Simulation summary

Formula; Symmetry; System; Method; Result
O12 Y4 Zr3; P-1, #2; at 300 K; DFT-r2SCAN; "lattice thermal conductivity κL 6.4 W m⁻¹ K⁻¹; isotopically pure κph 6.4 W m⁻¹ K⁻¹; lattice thermal conductivity at a crystallite size of 100 nm 4.2 W m⁻¹ K⁻¹; lattice thermal diffusivity 2.6 mm²/s; volumetric heat capacity at constant volume 2.45 MJ/(m³ K); anharmonic linewidth/frequency (heat-capacity-weighted, %) 2.1"
tetragonal CaWO4; -; at 600 K; DFT-r2SCAN; "lattice thermal conductivity κL 1.7 W m⁻¹ K⁻¹; isotopically pure κph 1.7 W m⁻¹ K⁻¹; lattice thermal conductivity at a crystallite size of 100 nm 1.6 W m⁻¹ K⁻¹; lattice thermal diffusivity 0.59 mm²/s; volumetric heat capacity at constant volume 2.91 MJ/(m³ K); anharmonic linewidth/frequency (heat-capacity-weighted, %) 5.5"
Ba1 Fe2 O1 S2; Pmmn, #59; at 300 K; DFT-r2SCAN; "κph ∥ a 5.5 W m⁻¹ K⁻¹; lattice contribution to the b-axis thermal conductivity 4.0 W m⁻¹ K⁻¹; lattice thermal conductivity along [001] 3.5 W m⁻¹ K⁻¹"
PbSb2O6-type CaSb2O6; -; at 300 K; DFT-r2SCAN; "lattice thermal conductivity κL 13 W m⁻¹ K⁻¹; isotopically pure κph 13 W m⁻¹ K⁻¹; lattice thermal conductivity at a crystallite size of 100 nm 8.3 W m⁻¹ K⁻¹; lattice thermal diffusivity 5.8 mm²/s; volumetric heat capacity at constant volume 2.27 MJ/(m³ K); anharmonic linewidth/frequency (heat-capacity-weighted, %) 0.85"